First-principles data

According to PET-OMat-S (machine-learned potential), BiInCs2Br6 (space group Fm-3m, cubic) ((001) biaxial strain, ε∥ = +2%, ε⊥ = 0) has an energy difference ΔE with respect to the unstrained lattice of 3.499 meV per atom and a direction-averaged in-plane stress σip (positive for tension) of 0.601 GPa.

At the EAM (force field) level, MgAuPd2 (space group P42/mmc, tetragonal) (+0.5% [110] uniaxial strain) shows an energy difference ΔE with respect to the unstrained lattice of 0.088 meV per atom and a σ (uniaxial, tension positive) of 0.343 GPa.

According to r²SCAN, rock-salt cadmium oxide (+1.5% [001] uniaxial strain) has an energy difference ΔE with respect to the unstrained lattice of 1.214 meV per atom and a σ (uniaxial, tension positive) of 2.059 GPa.

According to PET-OMAD-S+D3(BJ) (machine-learned potential), HfZrPt2AlBi (space group I-4) (+1% uniaxial strain along [001]) has an energy difference ΔE with respect to the unstrained lattice of 0.969 meV per atom and a σ (uniaxial, tension positive) of 1.527 GPa.

At the PET-OMat-S+D3(BJ) (machine-learned potential) level, monoclinic Cu2SiS3 (space group Cc, monoclinic) ((001) plane strained biaxially by -1.5%) shows an energy difference ΔE with respect to the unstrained lattice of 4.239 meV per atom and a direction-averaged in-plane stress σip (positive for tension) of -2.604 GPa.

According to PET-MAD-S 1.6 (machine-learned potential), Zn5Be2S7 (space group R3m, rhombohedral) ((0001) biaxial strain, ε∥ = +3%, ε⊥ = 0) has an energy difference ΔE with respect to the unstrained lattice of 18.04 meV per atom and a direction-averaged in-plane stress σip (positive for tension) of 4.988 GPa.

At the WC level, AlInS3 (space group R3c, rhombohedral) ((0001) plane strained biaxially by +2%) shows an energy difference ΔE with respect to the unstrained lattice of 8.500 meV per atom and a direction-averaged in-plane stress σip (positive for tension) of 3.504 GPa.

At the r²SCAN level, KRbH2I4 (space group I422, tetragonal) (under uniaxial strain of +3% in the [100] direction, other dimensions fixed) shows an energy difference ΔE with respect to the unstrained lattice of 1.807 meV per atom and a σ (uniaxial, tension positive) of 0.562 GPa.

According to GGA-PBEsol, CuLaBaS2Se (space group Cmcm, orthorhombic) ((100) plane strained biaxially by -1.5%) has an energy difference ΔE with respect to the unstrained lattice of 3.593 meV per atom and a direction-averaged in-plane stress σip (positive for tension) of -1.376 GPa.

According to GGA-PBEsol, Ag2CuAl4 (space group R3m) (-2% biaxial strain in the (0001) plane) has an energy difference ΔE with respect to the unstrained lattice of 7.174 meV per atom and a direction-averaged in-plane stress σip (positive for tension) of -3.662 GPa.

At the r²SCAN level, In4AgCuAu2Te8 (space group Amm2, orthorhombic) ((001) plane strained biaxially by +3%) shows an energy difference ΔE with respect to the unstrained lattice of 7.842 meV per atom and a direction-averaged in-plane stress σip (positive for tension) of 1.281 GPa.

According to PET-OMAD-S (machine-learned potential), CuGeO3 (copper germanate) (space group P21/c, monoclinic) ((001) biaxial strain, ε∥ = +3%, ε⊥ = 0) has an energy difference ΔE with respect to the unstrained lattice of 17.10 meV per atom and a direction-averaged in-plane stress σip (positive for tension) of 8.022 GPa.